germanium(II) fluoride (GeF2) [No. 19], +3% uniaxial strain along [001] / rev-vdW-DF2 / m_e* 1.18 m0
hexagonal lanthanum(III) oxide [No. 164], +1.6% biaxial strain in the (0001) plane / LDA / m_e* 1.27 m0
MgZnHf2O6 [R3] / GGA-PBEsol / m_e* 0.41 m0
ordered In0.5Al0.5N [No. 8], +2.4% uniaxial strain along [010] / PBE+D3 / m_e* 0.18 m0
Ga2AlSbAs2 [No. 44] / BLYP+D3 (remark: doubtful: the gap is so narrow that the bands may be inverted) / m_e* 0.02 m0
yttrium(III) oxide (Y2O3) [No. 167], -1.6% biaxial strain in the (11-20) plane / WC / m_e* 0.50 m0
In4AlGaSe3S3 [Cm] / r²SCAN (remark: doubtful) / m_e* 0.27 m0
Sc3In3AlN7 [No. 8], +3% biaxial strain in the (001) plane / GGA-PBE / m_e* 0.17 m0